PBE run on cubic Sc3GaN (scandium gallium nitride) (Pm-3m) finished: total magnetic moment per atom = 0.00 μ_B/atom
PBE run on Z phase (CrNbN) finished: total magnetic moment per atom = 0.00 μ_B/atom
r2SCAN run on LiV4O5 (C2/m) finished: total magnetic moment per atom = 0.00 μ_B/atom
r2SCAN run on orthorhombic RbPbF3 (rubidium lead fluoride) (Pmmn) finished: total magnetic moment per atom = 0.00 μ_B/atom
r2SCAN run on tetragonal CdGeO3 (P41) finished: total magnetic moment per atom = 0.00 μ_B/atom
r2SCAN run on hexagonal MoCrP2 (molybdenum chromium phosphide) (P63/mmc) finished: total magnetic moment per atom = 0.00 μ_B/atom
PBE run on tetragonal Li2MgTiO4 (lithium magnesium titanium oxide) (P4/nmm) finished: total magnetic moment per atom = 0.00 μ_B/atom
r2SCAN+D4 run on PNH3Cl3 (Cm) finished: total magnetic moment per atom = 0.00 μ_B/atom
r2SCAN run on tetragonal Na4SnSe4 (sodium tin selenide) (P-421c) finished: total magnetic moment per atom = 0.00 μ_B/atom
r2SCAN run on tetragonal BiPO4 (I-42m) finished: total magnetic moment per atom = 0.00 μ_B/atom
PBE run on monoclinic La2FeRhO6 (lanthanum iron rhodium oxide) (P21/c) finished: total magnetic moment per atom = 0.00 μ_B/atom
PBE+D3 run on orthorhombic SiH3Br (Cmc21) finished: total magnetic moment per atom = 0.00 μ_B/atom
rev-vdW-DF2 run on trigonal Li2ZrN2 (lithium zirconium nitride) (P-3m1) finished: total magnetic moment per atom = 0.00 μ_B/atom
r2SCAN+U run on monoclinic AgCd2Ti2F14 (silver cadmium titanium fluoride) (P21) finished: total magnetic moment per atom = 0.00 μ_B/atom
r2SCAN run on cubic Ac-Ag-Cd compound Ac2AgCd (Fm-3m) finished: total magnetic moment per atom = 0.00 μ_B/atom
r2SCAN run on orthorhombic Ba-Ni-In compound Ba7NiIn2 (Imm2) finished: total magnetic moment per atom = 0.09 μ_B/atom